First-principles data

Nb2SrF11 in Ibam / r²SCAN (remark: has imaginary modes; may be too low, without LO-TO splitting) / highest phonon frequency 678 cm-1